r²SCAN+rVV10 run on (110) B2 HfRu surface (Pm3̄m, #221) finished: E_vac − EF = 4.46 eV
r²SCAN+rVV10 run on NaLiBi (Pmmn), (102) surface finished: E_vac − EF = 3.77 eV
r²SCAN+rVV10 run on orthorhombic Ni₃B (trinickel boride) (Pnma, #62), (001) slab, no spin finished: E_vac − EF = 5.14 eV
r2SCAN run on HfTiIr (Imma), (211) surface finished: E_vac − EF = 4.07 eV
r2SCAN run on Ho2Pd2Pb (P4/mbm), (201) surface finished: E_vac − EF = 3.64 eV
r2SCAN run on monoclinic Ac₇Rh₅ intermetallic (C2/m, #12), (203̄) slab finished: E_vac − EF = 2.56 eV
PBEsol run on (011̄4) trigonal Ti₉C₂N₄ surface (P3̄c1, #165) finished: E_vac − EF = 3.04 eV
r²SCAN+rVV10 run on tetragonal Ta₈Ru intermetallic (I4/mmm, #139), (211) slab finished: E_vac − EF = 4.30 eV
r²SCAN+rVV10 run on orthorhombic TaPt₃ intermetallic (Pmmn, #59), (021) slab finished: E_vac − EF = 5.19 eV
r2SCAN run on V6NiSi (Pm-3), (210) surface finished: E_vac − EF = 4.23 eV
r²SCAN+rVV10 run on (111) cubic In₄GeSe₄ surface (Pa3̄, #205) finished: E_vac − EF = 5.42 eV
r2SCAN run on Sr8Fe3N8 (C2/m), (11-1) surface finished: E_vac − EF = 2.30 eV
r²SCAN+rVV10 run on cubic scandium gallium oxide (Sc₆Ga₂O) (Fm3̄m, #225), (111) slab finished: E_vac − EF = 3.85 eV
r2SCAN run on orthorhombic HfZr₂Ir₃ intermetallic (Immm, #71), (114) slab finished: E_vac − EF = 4.05 eV
r2SCAN run on orthorhombic tantalum molybdenum boride (TaMoB₃) (Cmcm, #63), (131) slab finished: E_vac − EF = 4.54 eV
r2SCAN run on DyNiGe2 (Cmcm), (110) surface, no spin finished: E_vac − EF = 3.46 eV